First-principles data

ωB97X-D3(BJ) run on gaseous ClCO, name: chloroformyl radical finished: C–O distance = 1.157 Å, C–Cl distance = 1.782 Å, θ(Cl–C–O) = 129 deg
ωB97X-D3(BJ) run on gaseous COF2⁺, doublet, cation of: carbonyl fluoride finished: C–O distance = 1.268 Å, centre-to-ligand C–F distance = 1.244 Å, bond angle ∠(F–C–F) = 121 deg, θ(F–C–O) = 120 deg
ωB97X-D3(BJ) run on gaseous COF2⁻, doublet, anion of: carbonyl fluoride finished: C–O distance = 1.224 Å, centre-to-ligand C–F distance = 1.454 Å, bond angle ∠(F–C–F) = 101 deg, θ(F–C–O) = 117 deg
ωB97X-D3(BJ) run on transition state for the gas-phase reaction of Si(CH3)3(OCH3) with Si(OCH3)(OSiH3)3 to give Si(CH3)3(OSi(OSiH3)3) and CH3OCH3, singlet path; second reactant: a molecular model of a methoxy group; surface modeled: silica finished: C-O distance (forming bond) = 1.98 Å, MBO of the forming C–O bond = 0.34
ωB97X-D3(BJ) run on gaseous COCl2, name: carbonyl chloride finished: C–O distance = 1.175 Å, centre-to-ligand C–Cl distance = 1.736 Å, bond angle ∠(Cl–C–Cl) = 112 deg, θ(Cl–C–O) = 124 deg
ωB97X-D3(BJ) run on gaseous COBr⁺, singlet, cation of: bromooxocarbon finished: C–O distance = 1.118 Å, C–Br distance = 1.731 Å, θ(Br–C–O) = 180 deg
ωB97X-D3(BJ) run on the gas-phase oxygen transfer WO3 + CO → WO2 + CO2 finished: length of the newly formed C–O bond in the second product = 1.16 Å, MBO(C–O) for the new bond in the second product = 2.11, Hirshfeld charge on C in the second product = 0.35 e
ωB97X-D3(BJ) run on reactant complex of the gas-phase reaction Al(CH3CH(CH3)O)(CH3)2 + Si(OCH3)(OSiH3)3 → Al(OSi(OSiH3)3)(CH3)2 + CH3CH(CH3)OCH3, singlet; second reactant: a molecular model of a methoxy group; surface modeled: silica finished: r(C–O) for the bond made in the reaction = 3.90 Å, MBO(C–O) for the bond formed during the reaction = 0.00
ωB97X-D3(BJ) run on gaseous COI2⁺, doublet, cation of: diiodooxocarbon finished: C–O distance = 1.150 Å, centre-to-ligand C–I distance = 2.133 Å, bond angle ∠(I–C–I) = 93 deg, θ(I–C–O) = 133 deg
ωB97X-D3(BJ) run on gaseous CO⁺, doublet, cation of: carbon monoxide finished: C–O distance = 1.109 Å